Compound	Space group	Theory	Shear modulus (Hill average) [GPa]	Young's modulus (Hill average) [GPa]	Elastic constant C11 [GPa]	Elastic constant C12 [GPa]	Elastic constant C13 [GPa]	Elastic constant C33 [GPa]
Fe2Co3Ag3	P4mm	EAM (force field)	49.08	131.7	195.5	93.54	126.9	159.8